1. hydroxylated rutile SnO2(110), with 4.7 terminal OH and 4.7 bridging OH per nm², after replacing 9.3 OH per nm² by Cl, 1.29 nm² supercell: r²SCAN+rVV10 (remark: sensitive to the slab's thickness) valence band maximum of the slab's upper half relative to vacuum -6.74 eV, conduction band minimum of the slab's upper half relative to vacuum -6.39 eV
2. rutile TiO2 with 0.9 substitutions per nm² (2 F for one O) on its originally clean (110) facet, 1.15 nm² supercell: r²SCAN+rVV10 (remark: a rebuilt layer, which a real surface needn't reach; sensitive to the slab's thickness) valence band maximum of the slab's upper half relative to vacuum -8.21 eV, conduction band minimum of the slab's upper half relative to vacuum -5.51 eV
3. initially bare bixbyite In2O3(111), after replacing 3.4 O per nm² by S, 1.78 nm² supercell: r²SCAN+rVV10 valence band maximum of the slab's upper half relative to vacuum -6.79 eV, conduction band minimum of the slab's upper half relative to vacuum -5.52 eV
4. restructured bare (001) surface of monoclinic HfO2 following exchange of 2.8 oxygen atoms per nm² for 2 Cl apiece, 1.05 nm² supercell: r²SCAN+rVV10 (remark: a rebuilt layer, which a real surface needn't reach) valence band maximum of the slab's upper half relative to vacuum -8.05 eV, conduction band minimum of the slab's upper half relative to vacuum -3.46 eV
5. Ge(100) slab with Br surface coverage of 6.3 atoms per square nanometre, built from the bare p(2×2) surface with buckled dimers, 1.28 nm² supercell: HSE06//r²SCAN+rVV10 (remark: r2SCAN+rVV10 missed its lab check on level shifts) valence band maximum of the slab's upper half relative to vacuum -6.28 eV, conduction band minimum of the slab's upper half relative to vacuum -4.58 eV
6. 4H-SiC(0001) surface with one OH on every topmost Si atom, after substitution of F for 3.1 OH per nm², 0.98 nm² supercell: r²SCAN+rVV10 (remark: on the hexagonally stacked one of this polytype's two terraces; the starting surface has a lower form; this method missed its lab check on level shifts) valence band maximum of the slab's upper half relative to vacuum -6.50 eV, conduction band minimum of the slab's upper half relative to vacuum -3.50 eV
7. originally adsorbate-free β-Si3N4(10-10) with 2.3 × 10¹⁴ N atoms/cm² each replaced by 3 F, 1.32 nm² supercell: r²SCAN+rVV10 (remark: a rebuilt layer, which a real surface needn't reach) valence band maximum of the slab's upper half relative to vacuum -7.39 eV, conduction band minimum of the slab's upper half relative to vacuum -2.94 eV
8. AlN(10-10) slab with 2.2 HCl per nm² adsorbed on its originally bare surface, 0.93 nm² supercell: r²SCAN+rVV10 valence band maximum of the slab's upper half relative to vacuum -6.80 eV, conduction band minimum of the slab's upper half relative to vacuum -3.07 eV
9. a-SiO2 with free OH groups (restructured, HCl uptake of 0.7 molecules nm⁻²), 1.45 nm² supercell: HSE06//r²SCAN+rVV10 (remark: a rebuilt layer, which a real surface needn't reach; one patch of a glass that a learned potential made) valence band maximum of the slab's upper half relative to vacuum -9.38 eV, conduction band minimum of the slab's upper half relative to vacuum -1.99 eV
10. hydroxylated α-Al2O3(0001), with 15.3 bridging OH per nm², after replacing 0.7 OH per nm² by Br, 1.37 nm² cell: HSE06//r²SCAN+rVV10 valence band maximum of the slab's upper half relative to vacuum -6.80 eV, conduction band minimum of the slab's upper half relative to vacuum -0.92 eV
11. HCl-modified β-Ga2O3(010) (1.5 HCl nm⁻² adsorbed, hydroxylated starting surface with terminal/bridging OH = 5.8/5.8 nm⁻²), 1.37 nm² supercell: r²SCAN+rVV10 valence band maximum of the slab's upper half relative to vacuum -7.03 eV, conduction band minimum of the slab's upper half relative to vacuum -3.53 eV
12. Si0.5Ge0.5(100), with OH on each dimer's Si and H on its Ge, on alternate sides of the row, after replacing 3.3 OH per nm² by F, 1.23 nm² cell: HSE06//r²SCAN+rVV10 (remark: one random arrangement of the alloy; r2SCAN+rVV10 missed its lab check on level shifts) valence band maximum of the slab's upper half relative to vacuum -5.97 eV, conduction band minimum of the slab's upper half relative to vacuum -4.25 eV
13. originally bare (10-10) face of wurtzite-type ZnO after uptake of 8.9 HF molecules per square nanometer, 1.34 nm² supercell: HSE06//r²SCAN+rVV10 (remark: a rebuilt layer, which a real surface needn't reach) valence band maximum of the slab's upper half relative to vacuum -7.97 eV, conduction band minimum of the slab's upper half relative to vacuum -4.82 eV
14. InP(110) slab with 8.2 HBr per nm² adsorbed on its originally bare surface, 1.47 nm² supercell: HSE06//r²SCAN+rVV10 (remark: a rebuilt layer, which a real surface needn't reach; r2SCAN+rVV10 missed its lab check on level shifts) valence band maximum of the slab's upper half relative to vacuum -6.32 eV, conduction band minimum of the slab's upper half relative to vacuum -4.05 eV
15. slab of GaN(0001) passivated with OH on ¾ of its uppermost Ga atoms and H2O on the remaining ¼, after one-for-one replacement of OH by F to a coverage of 2.9 F/nm², 1.05 nm² supercell: r²SCAN+rVV10 (remark: the polar slab has an unscreened field; the starting surface has a lower form) valence band maximum of the slab's upper half relative to vacuum -6.98 eV, conduction band minimum of the slab's upper half relative to vacuum -3.48 eV
16. originally bare (010) face of alpha-MoO3 after uptake of 7.0 HF molecules per square nanometer, 1.29 nm² supercell: r²SCAN+rVV10 (remark: a rebuilt layer, which a real surface needn't reach; the slab may be too thin) valence band maximum of the slab's upper half relative to vacuum -8.55 eV, conduction band minimum of the slab's upper half relative to vacuum -5.93 eV
17. initially bare bixbyite Y2O3(111), after adsorbing 3.1 HF per nm², 1.94 nm² cell: r²SCAN+rVV10 valence band maximum of the slab's upper half relative to vacuum -5.57 eV, conduction band minimum of the slab's upper half relative to vacuum -1.11 eV
18. surface-hydroxylated (111)-oriented MgO with 13.1 OH/nm² in bridging positions, modified by adsorption of 1.1 HF/nm², 0.92 nm² supercell: r²SCAN+rVV10 (remark: a rebuilt layer, which a real surface needn't reach) valence band maximum of the slab's upper half relative to vacuum -4.30 eV, conduction band minimum of the slab's upper half relative to vacuum -0.66 eV